| crystal | symmetry | system | functional | remark | result |
|---|---|---|---|---|---|
| La5Pb3P | P63/mcm | electrons | r²SCAN + SOC | The undoped crystal's own electrons and holes change the coefficient by 10 μV/K or more up to 10²⁰ per cm³ at 300 K, up to 10²¹ at 600 K and up to 10²¹ at 900 K, and the second set's often at heavier doping and lower temperature too. Those values hang on the gap, and on giving electrons and holes the same relaxation time. r2SCAN can close a real gap. HSE06 gives these bands no gap | Seebeck coefficient at 600 K (doping 1e+18 per cm³) -32 μV/K; Seebeck coefficient at 600 K (doping 1e+19 per cm³) -34 μV/K; Seebeck coefficient at 600 K (doping 1e+20 per cm³) -53 μV/K; Seebeck coefficient at 600 K (doping 1e+21 per cm³) -82 μV/K |
| Ag1 La3 S7 Sn1 | P63 | - | r2SCAN | - | largest Pockels coefficient 0.60 pm/V; largest n3r 10.7 pm/V; largest n3r over the permittivity along the field 0.59 pm/V |